[r2SCAN+rVV10] SOCl2/NiAl(110), clean surface, intact molecule, surface coverage 1.08 nm^-2 (remark: at best metastable, as a reacted form is lower in r2SCAN+rVV10): shortest bond from adsorbate S to surface Al = 2.92 Å, largest change in d(S–Cl) from the free to the adsorbed molecule = 0.009 Å, largest change in d(S–O) from the free to the adsorbed molecule = 0.001 Å
[r2SCAN+rVV10] atomically adsorbed sulfur on bare α-Al2O3(0001), θ = 0.73 nm⁻²: shortest bond from adsorbate S to surface Al = 2.20 Å, shortest bond from adsorbate S to surface O = 1.81 Å